DFT results

[optB86b-vdW] PdAu2Al6 (001) (Immm), film thickness 6.3 Å (remark: doubtful: it includes the strain energy of another functional's geometry): E_surf = 1.34 J/m^2
[r2SCAN+SOC] Ti2Pd2In (P4/mbm), (100) surface, 14.7 Å film: E_surf = 1.87 J/m^2
[HSE06] K4ThO4 (C2/m), (010) surface, 7.5 Å film: E_surf = 0.54 J/m^2
[HISS] Mg2La3Au3Sn (010) (Amm2), film thickness 19.6 Å (remark: doubtful: it includes the strain energy of another functional's geometry): E_surf = 1.16 J/m^2
[r²SCAN] Ti3Ge2 (P4/mbm), (100) surface, 13.5 Å film: E_surf = 2.38 J/m^2
[EAM (force field)] AuAg8 (I4/mmm), (110) surface, 6.1 Å film: E_surf = 0.91 J/m^2
[PET-OMat-S (machine-learned potential)] ordered ScTe0.5Se0.5 (11-20) (P63/mmc), film thickness 9.7 Å: E_surf = 0.76 J/m^2
[r2SCAN+SOC] CaPtAs (11-20) (P-6m2), film thickness 8.4 Å (remark: doubtful: it includes the strain energy of another functional's geometry): E_surf = 1.05 J/m^2
[SCAN+rVV10] wolframite-type FeMoO4 (110), film thickness 10.7 Å (remark: doubtful: it includes the strain energy of another functional's geometry): E_surf = 1.79 J/m^2
[PBEsol] CdIn4As4Se (11-20) (R3m), film thickness 8.6 Å: E_surf = 0.49 J/m^2
[r²SCAN] Ru2CoNi3 (11-20) (P3m1), film thickness 5.2 Å (remark: doubtful: it includes the strain energy of another functional's geometry): E_surf = 2.63 J/m^2
[HSEsol] YLuO3 (R3c), (11-20) surface, 11.4 Å film (remark: doubtful: it includes the strain energy of another functional's geometry): E_surf = 1.50 J/m^2
[PBEsol] TaW2Mo (P4mm), (110) surface, 9.0 Å film: E_surf = 3.31 J/m^2
[PBEsol] Ta2Ni3 (110) (P4/nmm), film thickness 8.9 Å: E_surf = 2.47 J/m^2
[vdW-DF-cx] ordered TiNiGe0.5Si0.5 (010) (Pmc21), film thickness 7.0 Å (remark: doubtful: it includes the strain energy of another functional's geometry): E_surf = 2.69 J/m^2
[PBEsol] scheelite-type LiScF4 (001), film thickness 7.5 Å: E_surf = 0.40 J/m^2